DFT results

Q: What does optB88-vdW//rev-vdW-DF2 give for Al(CH3CH(CH2)CH3)2(a) + ZrBr4(a) → Al(CH3CH(CH2)CH3)2Br(a) + ZrBr3(a) on Al-terminated D023-ZrAl3 (110) (remark: the same calculation in rev-vdW-DF2 missed its lab check; further bonds break past the saddle)?
A: The E_a relative to separately adsorbed reactants is 0.74 eV.

Q: What does rev-vdW-DF2 give for the reaction MoCp2Cl2* + O* → MoCpCl2* + cyclo[CH(O)CHCHCHCH]* on Mo(110) precovered with 9.1 O per nm² (cell cross-section 1.75 nm^2) (remark: this method missed its lab check on clean surfaces' barriers; the barrier may be far too high, as the path may not begin at the reactant's lowest pose; only an estimate, as no saddle converged)?
A: The E_a relative to separately adsorbed reactants is 0.95 eV.

Q: What does optB88-vdW//rev-vdW-DF2 give for the reaction Ni(dmap)2* + H* → Ni(dmap)* + Hdmap* on Ni/Si-terminated NiSi(010) (axes b < a < c) (Hdmap: 1-dimethylamino-2-propanol, dmap: 1-dimethylamino-2-propoxide) (remark: the same calculation in rev-vdW-DF2 missed its lab check; the surface itself rearranges; the path's real top is probably higher; only an estimate, as no saddle converged)?
A: The E_a relative to separately adsorbed reactants is 0.91 eV.

Q: What does rev-vdW-DF2 give for the reaction CH2CH(O)CCH* + O* → CHCCH(CH)O* + OH* on Ir(100) (remark: this method missed its lab check)?
A: The E_a relative to separately adsorbed reactants is 1.01 eV.

Q: What does r2SCAN+rVV10//rev-vdW-DF2 give for the reaction Ni(Me-amd)2* + H* → Ni(Me-amd)* + HMe-amd* on Al/Ni-terminated NiAl(110) precovered with 11.0 H per nm² (1.64 nm² cell, HMe-amd: N,N'-dimethylacetamidine, Me-amd: N,N'-dimethylacetamidinate) (remark: the same calculation in rev-vdW-DF2 missed its lab check on clean surfaces' barriers; the barrier may be far too high, as the path may not begin at the reactant's lowest pose; the surface itself rearranges; the layer rearranges into a higher form than its reference, and a lower one may exist; the path's real top is probably higher; the barrier may be too low, as DFT didn't follow the whole path; a lower path may have been missed; only an estimate, as no saddle converged)?
A: The E_a relative to separately adsorbed reactants is 2.80 eV.

Q: What does r2SCAN+rVV10//rev-vdW-DF2 give for the conversion of adsorbed Rh(CH2CHCH2)3 and adsorbed oxygen into adsorbed Rh(CH2CHCH2)2(CH2CHCH) and adsorbed OH on Rh(111) (remark: the same calculation in rev-vdW-DF2 missed its lab check; a lower path, on which other bonds change too, may exist; the barrier may be far too high, as the path may not begin at the reactant's lowest pose; the slab's lower magnetic state isn't used)?
A: The E_a relative to separately adsorbed reactants is 1.44 eV.

Q: What does r2SCAN+rVV10//rev-vdW-DF2 give for the step CoH(PF3)4* + H* → Co(PF3)4* + H2* on Si-terminated CoSi2(111) at a pre-existing H coverage of 8.1 per nm² (cell cross-section 1.49 nm^2) (remark: the same calculation in rev-vdW-DF2 missed its lab check on clean surfaces' barriers; the layer has a lower arrangement that the search missed; further bonds break past the saddle)?
A: The E_a relative to separately adsorbed reactants is 1.45 eV.

Task: estimate the RPBE//rev-vdW-DF2 result for the ALD surface step H2* + O* → OH* + H* on Ru(10-15) with 8.9 nm⁻² of preadsorbed O (cell cross-section 1.35 nm^2) (remark: the layer rearranges into a higher form than its reference, and a lower one may exist; the search may have missed a lower arrangement of the layer).
Answer: E_a relative to separately adsorbed reactants 0.55 eV

Task: estimate the optB88-vdW//rev-vdW-DF2 result for the reaction CH3OH* + Br* → CH3O* + HBr* on W(110) (remark: the same calculation in rev-vdW-DF2 missed its lab check).
Answer: E_a relative to separately adsorbed reactants 1.27 eV

Task: estimate the rev-vdW-DF2 result for the reaction SiBr* + H* → HBr* + Si* on Mo/Si-terminated tetragonal MoSi2(110) (remark: this method missed its lab check; the path's real top is probably higher; only an estimate, as no saddle converged).
Answer: E_a relative to separately adsorbed reactants 1.22 eV

Task: estimate the r2SCAN+rVV10//rev-vdW-DF2 result for the reaction SiF* + H* → HF* + Si* on Pt(111) (remark: the same calculation in rev-vdW-DF2 missed its lab check).
Answer: E_a relative to separately adsorbed reactants 2.46 eV

Task: estimate the RPBE//rev-vdW-DF2 result for the reaction ZrCpCl3* + H* → ZrCpCl2* + HCl* on Si-terminated ZrSi2(021) (axes c < a < b) (remark: the barrier may be too low, as DFT didn't follow the whole path).
Answer: E_a relative to separately adsorbed reactants 1.59 eV